Calculated properties

Within DFT (r2SCAN), Au₆Sr₂Ge [Fm3̄m] (lattice parameters set to Sr₂Au₆Sn values) is found to have a density of states within about 0.2 eV of the Fermi level of 0.318 states/eV per atom.

zinc orthosilicate-V [Imma] (-3.6% isotropic strain within the (100) plane) was studied in vdW-DF3-opt2, where its calculated smallest direct gap equals 2.763 eV. As measured, unstrained Zn2SiO4 (willemite, R-3) has a band gap of 5.4 eV.

Bi₂SnHg [Fm3̄m] (at 3 GPa) was studied in DFT (r2SCAN), where its lattice constant a equals 7.592 Å, its density equals 11.19 g/cm³, its mean distance to the nearest neighbour equals 3.287 Å, its shortest distance from Sn to its first shell of neighbours equals 3.287 Å, its longest distance from Sn to its first shell of neighbours equals 3.287 Å and its change in volume equals -5.038 %.

Within PET-OMat-S (machine-learned potential), GaAl₂CuV₂ [I4/mmm] is found to have a lowest optical phonon at the zone centre (negative if imaginary) of 89.98 cm⁻¹.